Calculated properties

crystal  system  method  ⟨Z*⟩ of Y [e]  ⟨Z*⟩ of Zr [e]  ⟨Z*⟩ of O [e]
O-deficient, Y-doped monoclinic ZrO₂ (P21/c), 18.8% of cation sites holding Y and 4.69% of O sites empty for charge neutrality  fully relaxed Zr₂₆Y₆O₆₁ supercell, one special quasi-random structure  r²SCAN+rVV10  3.92  5.18  -2.59